DFT results

DFT (PBEsol) run on ScRhH3 in Cmcm finished: mean atomic volume = 8.5 Å^3/atom
r2SCAN meta-GGA run on double perovskite Ba2InSbO6 finished: E_f = -2.41 eV per atom
r2SCAN, of the electrons alone, at long wavelengths run on Rb3TbF6 in P21/c finished: refr. index = 1.415, birefringence δ = 0.006
r2SCAN meta-GGA run on cubic CaHF in F-43m finished: mean atomic volume = 13.3 Å^3/atom